{"formula": "Sn4S3Se5", "sg": "Cm", "xc": "PBE+D3", "bulk modulus [GPa]": 31}
{"formula": "In6P5As", "sg": "C222", "xc": "PBEsol", "bulk modulus [GPa]": 66}
{"formula": "Hf2MoWO10", "sg": "Pm", "xc": "MACE-MPA-0 (machine-learned potential)", "bulk modulus [GPa]": 26}
{"formula": "Ti2AuCu", "sg": "P4mm", "xc": "PET-OMAD-S (machine-learned potential)", "bulk modulus [GPa]": 141}
{"formula": "InAlO3", "sg": "R3c", "xc": "PBE", "bulk modulus [GPa]": 167}
{"formula": "In4PSb3", "sg": "Pmm2", "xc": "PBEsol", "bulk modulus [GPa]": 47}
{"formula": "Ba2Mg", "sg": "I4/mcm", "xc": "PBEsol", "bulk modulus [GPa]": 18}
{"formula": "AlIn3N4", "sg": "P-43m", "xc": "MACE-MPA-0 (machine-learned potential)", "bulk modulus [GPa]": 133}
{"formula": "AgPd2AuSn2", "sg": "P-3m1", "xc": "PBEsol", "bulk modulus [GPa]": 132}
{"formula": "CoPtAuCu", "sg": "Pmm2", "xc": "SevenNet-0 (machine-learned potential)", "bulk modulus [GPa]": 155}
{"formula": "Hf5ZrN8", "sg": "I-4", "xc": "PET-OMat-S (machine-learned potential)", "bulk modulus [GPa]": 141}
{"formula": "SnSiGe2", "sg": "P-4m2", "xc": "LDA", "bulk modulus [GPa]": 69}
{"formula": "Ga4Al2AsP5", "sg": "P1", "xc": "MACE-MPA-0 (machine-learned potential)", "bulk modulus [GPa]": 84}
{"formula": "KAgCu6O4", "sg": "R-3m", "xc": "PBEsol", "bulk modulus [GPa]": 76}
{"formula": "TaVF", "sg": "Cm", "xc": "LDA", "bulk modulus [GPa]": 169}
{"formula": "BaAgCuO2", "sg": "C2/c", "xc": "r2SCAN", "bulk modulus [GPa]": 69}